DFT results

orthorhombic Bi1 Cl2 N2 Nb1 (space group #65) was studied in SevenNet-l3i5 (machine-learned potential), where its shear modulus (Hill average) equals 39.37 GPa and its Young's modulus (Hill average) equals 104.5 GPa.